[GGA-PBE] europium (Im-3m, #229): spin magnetic moment of Eu = 7.07 Bohr magnetons; vs experiment: Eu (bcc, Im-3m): ordered moment 5.9 μB (for Eu, helicoidal structure)
[rVV10] cubic europium(II) fluoride: spin magnetic moment of Eu = 6.68 Bohr magnetons
[GGA-PBE] europium(II,III) sulfide (I-43d, #220): spin magnetic moment of Eu = 6.43 Bohr magnetons
[GGA-PBEsol] LiEuPSe4 (Ama2, #40): spin magnetic moment of Eu = 6.73 Bohr magnetons